| formula | symmetry | method | enthalpy of formation [eV atom⁻¹] |
|---|---|---|---|
| ordered In0.5Al0.5Se | I4/mcm | DFT-r2SCAN | -0.8 |